Simulation summary

| Compound | Space group | System | Method | Remark | Result |
|---|---|---|---|---|---|
| Hf2InS | #160 | - | PET-MAD-S 1.6 (machine-learned potential) | without LO-TO splitting | highest zone-center phonon 360 cm-1 |
| CaHfF6 | #12 | - | PET-MAD-S 1.6 (machine-learned potential) | - | volume 19.2 Å³/atom |
| ordered Sn0.375Si0.125Ge0.5 | #38 | +0.5% equibiaxial strain in (100) | GFN1-xTB (tight binding) | - | energy relative to the unstrained cell 0.346 meV/atom; mean in-plane stress, positive in tension 0.473 GPa |
| antiperovskite Ca3PbO | - | - | MACE-MPA-0 (machine-learned potential) | - | highest zone-centre vibration of the computed cell 276.9 cm⁻¹ |